Simulation summary

When an O atom (bonded to 2 In and 1 Ga; 3.73 Å from the defect) at interstitial H (charge +1; as a hydroxyl; nearest metals In at 2.6 Å, In at 2.6 Å, Zn at 2.7 Å, In at 2.8 Å and In at 3.3 Å) in a-In–Ga–Zn–O with cation ratio In:Ga:Zn = 10:1:1 is calculated with r2SCAN (remark: such values missed their lab check; a learned potential made the glass), the C_Q(¹⁷O) is 4.11 MHz and the electric field gradient asymmetry parameter is 0.71. When single Mg atom on free-standing monolayer 1H-MoSe$_2$ with one Se of the top layer substituted by O is calculated with RPBE on r²SCAN+rVV10 geometries (remark: the same calculation in r2SCAN+rVV10 missed its lab check), the −ΔE$_{ads}$ at the most stable site, relative to the free atom is 0.56 eV, the energy at the top of the pass-through barrier, relative to the atom far from the sheet is 3.46 eV, the most favourable site energy, adatom on the perfect sheet taken as zero is -0.55 eV and the transition-state energy for passing through the sheet, relative to an adatom on the pristine sheet is 3.47 eV.